Task: estimate the optB86b-vdW result for 1T-GeS2 (P-3m1).
Answer: theoretical minimum direct band gap 1.15 eV

Task: estimate the a fit to the RPA's screening (on r2SCAN's bands) result for triclinic CsB2F7 (P1).
Answer: screening parameter 1.39 Å⁻¹

Task: estimate the r2SCAN+U result for NaMnF4 (P21/c).
Answer: mass per unit volume 3.32 g/cm³ and E_compound − E_competing phases -27 meV atom⁻¹

Task: estimate the r2SCAN+U result for tetragonal Mn2TeO6 (P4_2/mnm).
Answer: current spin polarization along the optimal direction 0.0 %, largest altermagnetic band splitting 0.00 eV, average AM spin splitting 0.000 eV and energy of the lowest non-altermagnetic order relative to the lowest altermagnetic order -103.1 meV per magnetic atom

Task: estimate the hybrid DFT (HSE06) result for cubic Ba3SnS4 (Pm-3m).
Answer: theoretical E_g 1.4 eV

Task: estimate the DFT (r2SCAN) result for tetragonal NaLiBa2H6 (P4/mmm).
Answer: magnetic moment 0.0 Bohr magnetons per atom

Q: What does r2SCAN+U give for hexagonal Ba2MnPtO6 (P-6m2)?
A: The mass per unit volume is 7.11 g/cm³ and the E_compound − E_competing phases is 19 meV atom⁻¹.

Q: What does hybrid DFT (HSE06) give for hexagonal Sr2CuZn2As3 (P6_3/mmc)?
A: The theoretical E_g is 0.6 eV.